DFT results

WC predicts that the (001) surface of KTlCl4 (space group I41/a) (11.3 Å film) has an electron affinity (EA) of 5.32 eV.